Zr4AuGaN2 (P-6m2, #187), neutral Ga vacancy defect, 32-atom simulation cell, with respect to the elemental phases; DFT (r2SCAN); formation energy 2.96 eV
CdO (Pm-3n, #223), neutral Cd vacancy defect, 24-site supercell, μ_Cd at the Cd-rich limit; DFT (r2SCAN); formation energy 5.28 eV
Ta2Mo2CN3 (P3m1, #156), neutral Mo vacancy defect (next to 6 N), 32-atom simulation cell, with respect to the elemental phases; DFT (r2SCAN); formation energy 1.37 eV
NbWIrO9 (P3, #143), neutral O vacancy defect (next to 1 Nb and 1 W), 36-atom simulation cell, with respect to the elemental phases; DFT (r2SCAN); formation energy 0.31 eV
Ag4Sn3Se8 (R-3m), neutral Se vacancy (4-fold site), 30-atom cell, from the pure elements; DFT (r2SCAN); formation energy 2.42 eV
YZrN2 (P4/mmm, #123), neutral Zr on the Y site, 32-atom simulation cell, with respect to the elemental phases; TPSS (remark: doubtful: it includes the strain energy of another functional's geometry); formation energy -0.24 eV
Sc3Rh2PdGa3 (P31m, #157), neutral Ga on the Rh site, 27-atom simulation cell, with respect to the elemental phases; vdW-DF3-opt2 (remark: doubtful: it includes the strain energy of another functional's geometry); formation energy 0.60 eV
VNi (P4/nmm, #129), neutral Ni on the vanadium site, 32-site supercell, μ_Ni at the Ni-rich limit; DFT (PBEsol); formation energy 0.38 eV
K2Sb2SeTe3 (P1, #1), neutral Sb vacancy defect (site 1 of 2), 32-atom simulation cell, with respect to the elemental phases; DFT-LDA; formation energy 1.81 eV
In3GaP4 (P-4m2, #115), neutral In vacancy defect (site 1 of 2), 32-atom simulation cell, with respect to the elemental phases; DFT (PBEsol); formation energy 4.11 eV
TiV2NiSi2 (R-3m), neutral Ti vacancy, 24-atom cell, from the pure elements; DFT (r2SCAN); formation energy 4.13 eV
K4Cu2AsSb (Amm2), neutral As-on-Cu antisite, 32-atom cell, from the pure elements; hybrid DFT (HSE06) (remark: doubtful: it includes the strain energy of another functional's geometry); formation energy 0.44 eV
Y4As3Te (P63/mmc), neutral As vacancy (site 2 of 2), 48-atom cell, from the pure elements; hybrid DFT (HSE06) (remark: doubtful: it includes the strain energy of another functional's geometry); formation energy 4.36 eV
Zr4V2C3N3 (P3m1, #156), neutral N vacancy defect (next to 6 V), 36-atom simulation cell, with respect to the elemental phases; TM (remark: doubtful: it includes the strain energy of another functional's geometry); formation energy 1.07 eV
Ga2NAs (R3m, #160), neutral N vacancy defect, 28-atom simulation cell, with respect to the elemental phases; DFT (PBEsol); formation energy -0.01 eV
TeSe2 (C2, #5), neutral Se vacancy defect, 24-site supercell, μ_Te at the Te-rich limit; HSE06+D3(BJ) (remark: doubtful: it includes the strain energy of another functional's geometry); formation energy 1.56 eV
Mn6CN2 (P-31m), neutral N interstitial, 27-atom cell, from the pure elements; DFT-LDA (remark: doubtful: it includes the strain energy of another functional's geometry); formation energy -0.95 eV
Sc4NiCu3 (P4/mmm, #123), neutral Sc vacancy defect (8-fold site), 32-atom simulation cell, with respect to the elemental phases; r2SCAN+rVV10; formation energy 2.76 eV
Ba2SeTe (P4/mmm, #123), neutral Ba vacancy defect (next to 4 Se and 2 Te), 32-atom simulation cell, with respect to the elemental phases; DFT (r2SCAN); formation energy 7.14 eV
La4SSe5 (Immm, #71), neutral Se vacancy defect (site 1 of 2), 30-atom simulation cell, with respect to the elemental phases; hybrid DFT (HSE06) (remark: doubtful: it includes the strain energy of another functional's geometry); formation energy 4.04 eV
SrAuAs (P63/mmc, #194), neutral interstitial Cu atom, 24-atom simulation cell, with respect to the elemental phases; MS-PBEl (remark: doubtful: it includes the strain energy of another functional's geometry); formation energy 2.28 eV
Pd2F5 (P-1, #2), neutral Pd vacancy defect (site 2 of 2), 28-site supercell, μ_F at the F-rich limit; mBEEF (remark: doubtful: it includes the strain energy of another functional's geometry); formation energy -3.84 eV
BaMg2Ag4 (I4/mmm, #139), neutral interstitial H atom, 28-atom simulation cell, with respect to the elemental phases; r2SCAN+D3(BJ); formation energy 0.18 eV
NpPd3 (Pm-3m), neutral Np vacancy, 32-atom cell, Pd-rich; MACE-MPA-0 (machine-learned potential); formation energy 0.30 eV
TiTaNb3 (P-1, #2), neutral Ti on the Nb site (next to 4 Nb, 2 Ta and 2 Ti), 30-atom simulation cell, with respect to the elemental phases; DFT (r2SCAN); formation energy 0.16 eV
ZrNbTe4 (P-3m1, #164), neutral interstitial H atom, 24-atom simulation cell, with respect to the elemental phases; r2SCAN+D3(BJ); formation energy 0.10 eV
YNb3Fe8 (P3m1, #156), neutral Fe vacancy defect (next to 6 Fe, 3 Nb and 3 Y), 36-atom simulation cell, with respect to the elemental phases; SevenNet-0 (machine-learned potential); formation energy 0.63 eV
InGaSe3 (Cc), neutral Ga-on-In antisite, 30-atom cell, from the pure elements; DFT (PBEsol); formation energy -0.15 eV
LaCoPoO6 (P312, #149), neutral O vacancy defect, 27-atom simulation cell, with respect to the elemental phases; hybrid DFT (HSE06) (remark: doubtful: it includes the strain energy of another functional's geometry); formation energy 1.86 eV
TaNbN2 (P321), neutral N vacancy (next to 3 Nb and 2 Ta), 36-atom cell, from the pure elements; r2SCAN+rVV10; formation energy 3.73 eV
Bi5S7 (C2/m, #12), neutral S vacancy defect (site 3 of 4), 36-site supercell, μ_S at the S-rich limit; DFT (PBEsol); formation energy 1.23 eV
CsSnF3 (Pnma, #62), neutral Cs vacancy defect, 40-atom simulation cell, with respect to the elemental phases; SevenNet-0 (machine-learned potential); formation energy 3.16 eV